Calculated properties

4H-SiC (P63mc), Cl on C's site next to P on Si's site, 4H polytype, charge +1, spin 1/2, on the hexagonal site of C and the hexagonal site of Si, about Cs symmetry, nucleus: Cl with 3 Si at 2.20 to 2.46 Å, part of the defect, 2.46 Å from the atom with the most spin | r²SCAN on HSE06 geometries (remark: the isotropic part lacks core polarization; in a test radical the isotropic part was over 25% off the all-electron value) | Fermi contact term for ³⁵Cl 65.9 MHz | A_aniso(³⁵Cl) (A∥ = A_iso + 2A_aniso) 2.09 MHz